First-principles data

MACE-MPA-0 (machine-learned potential) predicts that Ga1 O3 Sc1 (space group C2/m, #12) has a lowest zone-centre optic mode frequency (negative when imaginary) of 54.66 1/cm.
MACE-MPA-0+D3(BJ) (machine-learned potential) predicts that Cd1 Mg1 Se4 Zn2 (space group Pm, #6) has a lowest zone-centre optic mode frequency (negative when imaginary) of 32.17 1/cm.